DFT results

r2SCAN predicts that Ga₅Ta₂ (P4/mbm) has a D(E_F) of 0.33 per eV per atom.